{"formula": "isolated neutral Be–Pd atom pair", "case": "state: lowest found, ratio: interaction energy / unscreened nuclear repulsion energy", "xc": "scalar-relativistic r2SCAN", "remark": "not checked against measurements", "screening function of the repulsive pair potential at 0.125 Å": 0.400, "screening function of the repulsive pair potential at 0.15 Å": 0.348, "screening function of the repulsive pair potential at 0.2 Å": 0.273, "screening function of the repulsive pair potential at 0.25 Å": 0.220, "screening function of the repulsive pair potential at 0.3 Å": 0.176, "screening function of the repulsive pair potential at 0.35 Å": 0.140}
{"formula": "isolated Al adatom on Au(111)", "xc": "r2SCAN+rVV10", "nearest Au neighbor distance at the minimum-energy binding site [Å]": 2.47, "h_ad at the global-minimum site (zero at the clean surface's outermost atom) [Å]": 1.73, "Bader charge at the most stable site [e]": 1.32, "adatom local spin magnetic moment, magnitude, by Hirshfeld analysis at the energetically most favorable site [μ_B]": 0.00, "hcp-hollow energy minus fcc-hollow energy [eV]": 0.018}
{"formula": "CoSi", "sg": "P213", "case": "P randomly substituted for Si, 6.2 defects per 100 lattice sites, i.e. 12% of the Si sublattice", "xc": "DFT (PBEsol)", "typical spacing from one phosphorus atom to the closest other phosphorus atom [Å]": 3.29, "typical separation of P from its nearest Si neighbour [Å]": 2.72, "typical separation of P from its nearest Co neighbour [Å]": 2.25, "typical spacing from one silicon atom to the closest other silicon atom [Å]": 2.68, "typical separation of Si from its nearest Co neighbour [Å]": 2.30, "typical spacing from one cobalt atom to the closest other cobalt atom [Å]": 2.65}
{"formula": "gaseous SiF2(OSiH3)", "case": "name: difluoro(siloxo)silicon", "xc": "ωB97X-D3(BJ)", "Hirshfeld charge of the central Si atom [e]": 0.52, "per-atom F Hirshfeld charge [e]": -0.19, "Hirshfeld charge on the siloxo ligand [e]": -0.13, "Hirshfeld spin population on the central Si atom": 0.76, "Hirshfeld atomic spin population of each F": 0.07, "Hirshfeld spin population on the siloxo ligand": 0.10}
{"formula": "β-Si3N4(10-10) after adsorption of 9.1 chlorine atoms per nm² on the clean surface", "case": "1.32 nm² surface cell", "xc": "HSE06//r2SCAN+rVV10", "remark": "a rebuilt layer, which a real surface needn't reach", "vacuum-level shift ΔE_vac from the unmodified surface, with the slab-interior potential as reference [eV]": -0.01}
{"formula": "gaseous Co(allyl)(CO)⁺", "case": "doublet, cation of: (allyl)(carbonyl)cobalt", "xc": "ωB97X-D3(BJ)", "center-to-ligand d_min(Co–C) [Å]": 1.897, "maximum centre-to-ligand Co–C distance [Å]": 2.101, "C-Co-allyl angle [degrees]": 135}
{"formula": "aqueous [Cu(NH3)2(H2O)4]²⁺", "case": "octahedral, doublet", "xc": "ωB97M-V/SMD//B3LYP-D4 with no outer waters", "highest occupied molecular orbital (HOMO) energy [eV]": -10.718, "lowest unoccupied MO energy (orbital may be spatially diffuse) [eV]": -0.695, "implicit solvation energy [kJ mol⁻¹]": -882.1, "dipole moment (origin at the center of mass) [D]": 5.89}
{"formula": "amorphous oxide with a metal composition of In:Ga:Zn = 2:1:2", "case": "In atom (bonded to 5 O; to 6 O without the defect; 2.60 Å from the defect) at an O vacancy holding two H (charge 0; as two H on metals; the missing O was bonded to 2 In, 1 Ga and 1 Zn; nearest metals Zn at 1.9 Å, In at 2.2 Å, Ga at 2.3 Å, In at 2.6 Å and Zn at 3.1 Å)", "xc": "DFT (r2SCAN)", "remark": "not checked against measurements; a learned potential made the glass; includes a lasting rearrangement of the glass; with the core hole its sign may differ", "ΔE_B(In 1s, initial state) with respect to the pristine-film In average [eV]": 0.03, "ΔE_B(In 1s, initial state) with respect to the same site in the defect-free cell [eV]": 0.31}
{"formula": "gas-phase dissociative electron attachment e⁻ + GaH2(OEt) → GaH2 + OEt⁻", "xc": "ωB97M-V//ωB97X-D3(BJ)", "remark": "not checked against measurements", "thermochemical threshold at 0 K [eV]": 2.38}
{"formula": "amorphous oxide with a metal composition of In:Ga:Zn = 1:1:2", "case": "O atom (bonded to 1 In and 2 Ga at 1.87 to 2.16 Å), defect-free quenched configuration #4", "xc": "DFT (r2SCAN)", "remark": "such values missed their lab check; a learned potential made the glass", "¹⁷O C_Q [MHz]": 6.09, "electric-field-gradient (EFG) asymmetry η": 0.53}
{"formula": "TaSi2", "sg": "P6222", "case": "suspended 0.48 nm diameter [2-1-10]-oriented nanowire, Ta2Si4 per period, 6 atoms in total", "xc": "RPBE on rescaled r2SCAN geometries", "remark": "this method missed its lab check on elements' work functions; partly reconstructed from the ideal cut; counted from a Fermi level inside its gap", "work function Φ [eV]": 4.23}
{"formula": "BN", "sg": "F-43m", "case": "interstitial P, charge +1, no free-carrier scattering, 1e20 defects/cm³", "xc": "PBEsol (partly with r2SCAN force constants) + T-matrix and Boltzmann transport", "remark": "the same calculation in r2SCAN missed its lab check on dopants that give free carriers; the defect's scattering is probably a little low", "lattice thermal conductivity at 300 K with a boundary scattering length of 20 nm [W/m-K]": 49.7, "lattice thermal conductivity at 300 K with a boundary scattering length of 100 nm [W/m-K]": 102, "lattice thermal conductivity at 300 K with a boundary scattering length of 1000 nm [W/m-K]": 152}
{"formula": "4H-SiC", "sg": "P63mc", "case": "Cl on C's site, 4H polytype, charge +2, spin 1/2, on the hexagonal site of C, about Cs symmetry, nucleus: Si with 4 C at 1.87 to 1.90 Å, 3.15 Å from the atom with the most spin, mean of 2 alike", "xc": "hybrid DFT (HSE06)", "∫(ρ↑ − ρ↓) dV over the atom's Voronoi cell [electrons]": 0.014, "l = 0 projected spin population in the atom's PAW sphere [electrons]": 0.002, "p-projected spin magnetization within the atom's PAW sphere [electrons]": 0.004, "d contribution to the site's PAW-sphere spin magnetisation [electrons]": 0.002}
{"formula": "amorphous In2O3", "case": "O atom (bonded to 4 In at 2.15 to 2.27 Å), defect-free quenched configuration #3", "xc": "LAK on r2SCAN geometries", "remark": "such values missed their lab check; a learned potential made the glass", "¹⁷O C_Q [MHz]": -1.64}
{"formula": "amorphous InGaZnO4 of low density (4.75 g/cm³)", "case": "In atom (bonded to 5 O; to 6 O without the defect; 2.62 Å from the defect) at an O vacancy holding two H (charge +2; as one H on metal and a hydroxyl; the missing O was bonded to 2 In, 1 Ga and 1 Zn; nearest metals Zn at 2.0 Å, Ga at 2.1 Å, In at 2.6 Å, In at 2.7 Å and Ga at 3.3 Å)", "xc": "DFT (r2SCAN)", "remark": "such values missed their lab check, which had only other elements; a learned potential made the glass; the sign means little, as η is near 1", "QCC C_Q for In-115 [MHz]": 213, "electric-field-gradient (EFG) asymmetry η": 0.95}
{"formula": "surface reaction Mo(OH)N(ads) + H(ads) → MoN(ads) + H2O(ads) on Mo/N-terminated β-Mo2N(001)", "xc": "rev-vdW-DF2", "remark": "the program warned about an electronic state; the saddle is only one stage's, and another may be higher; DFT didn't follow the whole path", "stretched Mo-O bond length in the TS geometry (bond breaking) [Å]": 3.70, "O-H bond length in the transition state (forming bond) [Å]": 1.00, "absolute value of the transition-state imaginary frequency, frozen slab [1/cm]": 90, "net charge on the adsorbate at the saddle point (Bader partitioning) [e]": -0.55, "zero-point energy correction to the forward activation energy [eV]": 0.12}
{"formula": "gas-phase reaction Al(CH3CH(CH2)CH3)2Cp → Al(CH3CH(CH2)CH3)(CH3)Cp + CH3CHCH2", "xc": "PBE0-D3(BJ)", "remark": "a bond opens before this saddle, over an unknown barrier", "magnitude of the imaginary frequency at the transition state [1/cm]": 446, "C–C distance at the transition state (breaking bond) [Å]": 2.152, "stretched Al-C bond length in the TS geometry (bond breaking) [Å]": 2.032, "Al-C bond length in the transition state (forming bond) [Å]": 2.161}
{"formula": "a-W65P35", "case": "melt-quenched, static structure", "xc": "PBEsol + Kubo-Greenwood", "remark": "the same calculation in r2SCAN missed its lab check on glasses; a learned potential made the glass", "ρ_res [uOhm cm]": 168}
{"formula": "an O vacancy in amorphous Ga2O3", "case": "180-atom sample no. 8", "xc": "DD-PBE0 + transition-state theory with r2SCAN prefactors", "remark": "a learned potential made the glass; not checked against measurements", "activation energy for defect diffusion (charge +2, 100–400 °C) [eV]": 1.39, "lg(D_0 / cm² s⁻¹), charge state +2, Arrhenius fit over 100–400 °C": -1.9}
{"formula": "Pu2C3-type Y2C3", "case": "DFT-r2SCAN optimised crystal structure", "xc": "r2SCAN with spin–orbit coupling + Boltzmann transport with a constant mean free path", "remark": "not checked against measurements", "three-axis average of the transverse orbital MR at a field-mean free path product of 100 T nm [%]": 3.3, "three-axis average of the transverse orbital MR at a field-mean free path product of 1000 T nm [%]": 110, "orbital Δρ_∥/ρ_0 averaged over three axes at Bℓ = 100 T·nm [%]": 0.88, "orbital Δρ_∥/ρ_0 averaged over three axes at Bℓ = 1000 T·nm [%]": 10}
{"formula": "gas-phase reaction AlH(CH3)Br → Al(CH3)Br + H", "xc": "r2SCAN-D4//PBE0-D3(BJ)", "remark": "not checked against measurements", "reaction enthalpy Δ_rH at T = 298 K [kJ mol⁻¹]": 332.3}
{"formula": "one Ga atom on a free-standing pristine ZrS2 monolayer with the octahedral 1T structure", "xc": "HSE06+rVV10 on r2SCAN+rVV10 geometries", "remark": "not checked against measurements; may not be converged", "activation energy for penetration of the sheet from the site where it lands [eV]": 4.40}
{"formula": "gaseous Ru(O2CH)⁺", "case": "triplet, cation of: (formato)ruthenium", "xc": "ωB97X-D3(BJ)", "center-to-ligand Ru-O separation [Å]": 1.977, "angle O-Ru-O [degrees]": 65}
{"formula": "Ti3SiC2", "sg": "P63/mmc", "case": "Al diffusion via vacancies, substituting for Si, as a complex with a vacant Si site", "xc": "DFT (r2SCAN)", "remark": "not checked against measurements; activation energies built on it missed their lab check", "migration barrier within the (001) plane [eV]": 1.03, "E_saddle,max (solute hops) − E_min (solute–vacancy pair) [eV]": 1.03}
{"formula": "GaAs", "sg": "F-43m", "case": "He in an interstitial site at the coherent twin boundary with (111) twin plane, a rotation twin, charge 0, relative to its lowest site in the bulk", "xc": "PBEsol on rescaled r2SCAN geometries (VASP)", "remark": "not checked against measurements", "E_site (0.1 Å from the fault midplane toward the anion face, neighbors: 3 Ga + 3 As) [eV]": -0.176}
{"formula": "clean (110) surface of RuAl", "case": "O atom (bonded to C and Ti) of intact adsorbed Ti(OMe)4, surface coverage 1.00 nm⁻²", "xc": "PBEsol ΔSCF on r2SCAN+rVV10 geometries", "remark": "not checked against measurements", "core-level O 1s binding-energy shift (relative to O bonded to C and Ti in gaseous Ti(OMe)4, after adding the adsorbate-free surface's work function) [eV]": -1.14}
{"formula": "clean α-Al2O3(0001)", "case": "surface Al atom (bonded to 3 O, and to Cl of the adsorbate; 0.4 Å above the adsorbate-free surface's top heavy atom; one of 3 alike) beside the adsorbed product of the step MoCl5 → MoCl4* + Cl*, surface coverage 0.73 nm⁻²", "xc": "HSE06 ΔSCF on r2SCAN+rVV10 geometries", "remark": "its lab check passed, but had no case like this; its calibration, in a metal, may not carry over; the product may have lower forms", "Al 2p3/2 BE (vs. E_vac of the adsorbate-free surface, one-point calibration to experiment) [eV]": 78.96}
{"formula": "flake-C13 adsorbed on Mo(110)", "case": "flake-C13: three fused rings of six bare carbon atoms, around one that they share", "xc": "r2SCAN+rVV10//rev-vdW-DF2", "remark": "the same calculation in rev-vdW-DF2 missed its lab check", "formation energy referenced to gas-phase CH4 and H2 [eV]": 18.88}
{"formula": "alpha-quartz SiO2", "sg": "P3221", "case": "P-for-O substitution (P_O), N↑ − N↓ equivalent to 0 μB at q = +3 and 1 μB at q = +2", "xc": "DD-r2SCAN", "remark": "it has rearranged away from the named sites; one charge is never the lowest (negative U); a lower electronic state was found; an unsure charge correction; one vibration describes it poorly; such values missed their lab check", "S (q = +3, from the q = +2 geometry)": 44, "effective harmonic phonon energy of the q = +3 potential energy curve in the +3/+2 configuration coordinate diagram [meV]": 45, "S (q = +2, from the q = +3 geometry)": 120, "effective harmonic phonon energy of the q = +2 potential energy curve in the +3/+2 configuration coordinate diagram [meV]": 21, "photoluminescence linewidth at 0 K for recombination of a conduction-band electron with the defect in charge state +3 [eV]": 0.61}
{"formula": "wurtzite BeO alloyed with Zn at 41.7% of the cation sites", "case": "unstressed, disorder represented by a single Be28Zn20O48 quasirandom cell", "xc": "r2SCAN+rVV10", "remark": "not checked against measurements", "static dielectric constant perpendicular to c at fixed strain": 8.64, "static dielectric tensor component ε_33 at fixed strain": 8.99, "in-plane optical dielectric constant (perpendicular to c)": 3.44, "ε_∞ parallel to c": 3.52}
{"formula": "gas-phase dissociative attachment (e + Ir(N2) → N2 + Ir⁻)", "xc": "PBE0-D3(BJ)//ωB97X-D3(BJ)", "remark": "not checked against measurements", "thermochemical threshold at 0 K [eV]": -0.37}
{"formula": "the aqueous cleavage of the Si-Si bond of Si(SiH3)(OH)F-SiH3 (a cluster model of silicon) by water", "case": "3 further explicit waters, in pure water, associative path", "xc": "ωB97M-V/SMD//B3LYP-D4", "remark": "this method missed its lab check", "free energy of activation ΔG_act (25 °C, max. rise from reactants or any prior minimum) [kJ mol⁻¹]": 80.4, "log10 of the pseudo-first-order Eyring rate constant per bond in s⁻¹ at 25 °C in pure water": -1.3}